DFT results

At the HSEsol level, the (010) surface of Ga2Ti2O7 (P21/c) (14.7 Å film) shows a calculated bandgap of 4.8 eV.

According to vdW-DF-C09, a neutral Pb vacancy in Zr5Pb3 (P63/mcm) (32-atom cell) has a N(E) within ~0.4 eV of E_F of 0.833 states/eV per atom.

According to r2SCAN+rVV10, Li substituting for Si in Mn5Si3-type Zr5Si3 (P63/mcm) (1 in 12) (remark: doubtful: it includes the strain energy of another functional's geometry) has a substitution energy E_sub of 3.6 eV.

According to DFT-PBEsol, a (100)-oriented surface of CaBe2N2 (#140) (11.1 Å thick) has a surface energy γ of 2.6 J/m2.